{"formula": "Mg2AlTaN4", "sg": "#31", "xc": "r2SCAN meta-GGA", "highest piezoelectric coupling k² for thickness-longitudinal vibration [%]": 13.5, "largest d_33 over all crystal orientations [pC/N]": 15.3, "e_33,max [C m⁻²]": 1.66, "largest thin-film transverse piezoelectric coefficient e31,f [C m⁻²]": 1.48, "highest longitudinal piezoelectric g constant [mV m/N]": 121.8, "max. harvester FoM e31,f²/ε [GPa]": 20.1}
{"formula": "Ba3HfTi2O9", "sg": "#164", "xc": "a symmetry test for piezoelectricity", "highest piezoelectric coupling k² for thickness-longitudinal vibration [%]": 0.0, "largest d_33 over all crystal orientations [pC/N]": 0.0, "unsigned longitudinal piezoelectric modulus d in the c direction [pC/N]": 0.0, "e_33,max [C m⁻²]": 0.00, "largest thin-film transverse piezoelectric coefficient e31,f [C m⁻²]": 0.00, "highest longitudinal piezoelectric g constant [mV m/N]": 0.0}
{"formula": "MgTiAs2O6", "sg": "#156", "xc": "r2SCAN meta-GGA", "highest piezoelectric coupling k² for thickness-longitudinal vibration [%]": 3.2, "largest d_33 over all crystal orientations [pC/N]": 6.2, "e_33,max [C m⁻²]": 0.71, "largest thin-film transverse piezoelectric coefficient e31,f [C m⁻²]": 0.65, "highest longitudinal piezoelectric g constant [mV m/N]": 43.0, "max. harvester FoM e31,f²/ε [GPa]": 1.7}
{"formula": "Ba2NbSbO6", "sg": "#146", "xc": "r2SCAN meta-GGA", "highest piezoelectric coupling k² for thickness-longitudinal vibration [%]": 51.0, "largest d_33 over all crystal orientations [pC/N]": 64.0, "e_33,max [C m⁻²]": 2.73, "largest thin-film transverse piezoelectric coefficient e31,f [C m⁻²]": 1.29, "highest longitudinal piezoelectric g constant [mV m/N]": 205.9, "max. harvester FoM e31,f²/ε [GPa]": 5.5}
{"formula": "Na2Zn2SiS5", "sg": "#4", "xc": "r2SCAN meta-GGA", "highest piezoelectric coupling k² for thickness-longitudinal vibration [%]": 4.4, "largest d_33 over all crystal orientations [pC/N]": 11.2, "e_33,max [C m⁻²]": 0.46, "largest thin-film transverse piezoelectric coefficient e31,f [C m⁻²]": 0.54, "highest longitudinal piezoelectric g constant [mV m/N]": 142.1, "max. harvester FoM e31,f²/ε [GPa]": 4.0}
{"formula": "NaZnAlS3", "sg": "#31", "xc": "r2SCAN meta-GGA", "highest piezoelectric coupling k² for thickness-longitudinal vibration [%]": 4.1, "largest d_33 over all crystal orientations [pC/N]": 8.7, "e_33,max [C m⁻²]": 0.48, "largest thin-film transverse piezoelectric coefficient e31,f [C m⁻²]": 0.41, "highest longitudinal piezoelectric g constant [mV m/N]": 116.4, "max. harvester FoM e31,f²/ε [GPa]": 2.4}
{"formula": "KNa2PO4", "sg": "#14", "xc": "a symmetry test for piezoelectricity", "highest piezoelectric coupling k² for thickness-longitudinal vibration [%]": 0.0, "largest d_33 over all crystal orientations [pC/N]": 0.0, "unsigned longitudinal piezoelectric modulus d in the c direction [pC/N]": 0.0, "e_33,max [C m⁻²]": 0.00, "largest thin-film transverse piezoelectric coefficient e31,f [C m⁻²]": 0.00, "highest longitudinal piezoelectric g constant [mV m/N]": 0.0}
{"formula": "SiO2 (silicon dioxide)", "sg": "#122", "xc": "r2SCAN meta-GGA", "highest piezoelectric coupling k² for thickness-longitudinal vibration [%]": 0.7, "largest d_33 over all crystal orientations [pC/N]": 2.3, "e_33,max [C m⁻²]": 0.13, "largest thin-film transverse piezoelectric coefficient e31,f [C m⁻²]": 0.21, "highest longitudinal piezoelectric g constant [mV m/N]": 68.6, "max. harvester FoM e31,f²/ε [GPa]": 1.2}